Computed values

Compound	Space group	System	Method	Electron work function [eV]
Pt8In intermetallic	I4/mmm, no. 139	(001) surface plane, 7.9 Å thick film	DFT-PBEsol	5.5